First-principles data

Sb-doped W(100) (one substitutional Sb in the topmost layer) by BEEF-vdW on rescaled rev-vdW-DF2 geometries (remark: the same calculation in rev-vdW-DF2 missed its lab check on pure metals) → ΔE<sub>sub</sub> (Sb from SbH<sub>3</sub>(g) − 3/2 H<sub>2</sub>(g), W to W(s)) -3.26 eV, energy of segregation from the corresponding site 4.6 Å deep to this site (negative if favorable) -4.49 eV
isolated neutral Na–Kr diatomic system, lowest electronic state found, classical scattering, repulsive part of the potential, vs. center-of-mass energy by scalar-relativistic r2SCAN (remark: not checked against measurements) → diffusion cross-section Q⁽¹⁾ at E = 100 eV 3.34 Å², diffusion cross-section Q⁽¹⁾ at E = 300 eV 1.85 Å², diffusion cross-section Q⁽¹⁾ at E = 1000 eV 0.906 Å², diffusion cross-section Q⁽¹⁾ at E = 3000 eV 0.408 Å²